{"formula": "Cu2TiSnO6", "sg": "Pmm2", "xc": "HSE06+D3(BJ)", "remark": "not the ground state", "largest local magnetic moment (spin contribution) [μB]": 0.772}
{"formula": "Fe2Ga2S5", "sg": "P-3m1", "case": "under uniaxial strain of -1.2% in the [11-20] direction", "xc": "r2SCAN+rVV10", "remark": "not the ground state", "largest local magnetic moment (spin contribution) [μB]": 3.562, "strain-induced change in total energy [meV/atom]": 0.327, "applied uniaxial stress (σ > 0 for tension) [GPa]": -1.262}
{"formula": "K2MoF5", "sg": "P4/mmm", "xc": "TPSS", "remark": "not the ground state", "largest local magnetic moment (spin contribution) [μB]": 2.557}
{"formula": "Ruddlesden-Popper Sr3Fe2O6", "sg": "I4/mmm", "case": "strained +1.5% in shear between [001] and [110]", "xc": "HSE06", "remark": "not the ground state", "largest local magnetic moment (spin contribution) [μB]": 3.984, "strain-induced change in total energy [meV/atom]": 0.542, "τ [GPa]": 0.833}
{"formula": "FrCoF6", "sg": "R-3", "xc": "HSE06", "largest local magnetic moment (spin contribution) [μB]": 1.722}
{"formula": "MgVO3", "sg": "Cmcm", "case": "[001] axis strained by -3%, remaining dimensions unchanged", "xc": "PBEsol+U", "largest local magnetic moment (spin contribution) [μB]": 1.032}
{"formula": "Mg2V2I3Br5", "sg": "Cm", "xc": "PBEsol+SOC", "remark": "not the ground state", "largest local magnetic moment (spin contribution) [μB]": 2.609, "maximum magnitude of the site-projected orbital moment [μB]": 0.007}
{"formula": "AgMnAlTe3", "sg": "Cm", "xc": "r2SCAN+rVV10", "remark": "not the ground state", "largest local magnetic moment (spin contribution) [μB]": 4.489}
{"formula": "NiP2O6 (nickel metaphosphate)", "sg": "C2/m", "case": "in the unit cell of NiV2O6", "xc": "r²SCAN", "remark": "doubtful: it relaxed to a cell whose proportions differ from the given one's by over 8%", "largest local magnetic moment (spin contribution) [μB]": 1.725}
{"formula": "NiAu2F8", "sg": "C2/m", "xc": "DSH", "largest local magnetic moment (spin contribution) [μB]": 1.860}
{"formula": "MnZn3Te4", "sg": "P-42m", "case": "(110) in-plane biaxial strain of +0.8%", "xc": "vdW-DF2", "largest local magnetic moment (spin contribution) [μB]": 4.123}
{"formula": "AuCrS2", "sg": "R-3m", "case": "(10-10) in-plane biaxial strain of +1%", "xc": "WC", "largest local magnetic moment (spin contribution) [μB]": 2.871}
{"formula": "Rb2MnI4", "sg": "I4/mmm", "case": "(001) in-plane biaxial strain of -2.25%", "xc": "M06-SX", "largest local magnetic moment (spin contribution) [μB]": 4.560}
{"formula": "MnTe (manganese telluride)", "sg": "Cmc2_1", "case": "(100) in-plane biaxial strain of +1.2%", "xc": "AM05+U", "largest local magnetic moment (spin contribution) [μB]": 4.460, "experimental value": "unstrained MnTe (NiAs type, P63/mmc): ordered moment = 5 μB (for Mn)"}
{"formula": "FeAuF6", "sg": "R-3", "case": "+1.6% biaxial strain in the (10-10) plane", "xc": "r2SCAN+rVV10", "largest local magnetic moment (spin contribution) [μB]": 4.003, "strain-induced change in total energy [meV/atom]": 1.443, "avg. in-plane stress (+ = tension) [GPa]": 1.144}
{"formula": "CaVZnF6", "sg": "P312", "case": "+1.2% biaxial strain in the (0001) plane", "xc": "HSE06", "largest local magnetic moment (spin contribution) [μB]": 2.455, "strain-induced change in total energy [meV/atom]": 1.203, "avg. in-plane stress (+ = tension) [GPa]": 1.199}
{"formula": "ZrMn2O6", "sg": "P-31m", "case": "under an applied pressure of 7.5 GPa", "xc": "HSE06", "remark": "not the ground state", "largest local magnetic moment (spin contribution) [μB]": 2.679}
{"formula": "Pr2Sn2O5S2", "sg": "I4/mmm", "xc": "MS0", "largest local magnetic moment (spin contribution) [μB]": 1.877}
{"formula": "CoBa2I6", "sg": "C2/m", "xc": "SCAN+rVV10", "largest local magnetic moment (spin contribution) [μB]": 2.550}
{"formula": "NiGa2S4 (nickel gallium sulfide)", "sg": "C2/m", "case": "under uniaxial strain of -3% in the [010] direction", "xc": "LDA", "largest local magnetic moment (spin contribution) [μB]": 0.917}
{"formula": "NiRe2O8", "sg": "P-3m1", "case": "+1% biaxial strain in the (0001) plane", "xc": "RS-DDH", "largest local magnetic moment (spin contribution) [μB]": 1.770}
{"formula": "Ru2NiPtO8", "sg": "Immm", "case": "in the unit cell of Ru2PdPtO8", "xc": "HSE06", "largest local magnetic moment (spin contribution) [μB]": 1.723}
{"formula": "Cs2MnCl5Br", "sg": "I4mm", "xc": "optB88-vdW", "largest local magnetic moment (spin contribution) [μB]": 2.861}
{"formula": "WHfVO6", "sg": "P2", "xc": "HSE06", "largest local magnetic moment (spin contribution) [μB]": 1.491}